First-principles data

Task: estimate the RPBE+D4 result for Mg2ZnO3 in P-3m1.
Answer: static dielectric constant 15.0

Task: estimate the GGA-PBEsol result for wurtzite aluminum phosphide (P = 2 GPa) (remark: without LO-TO splitting).
Answer: maximum zone-center phonon frequency (no LO-TO splitting) 444 1/cm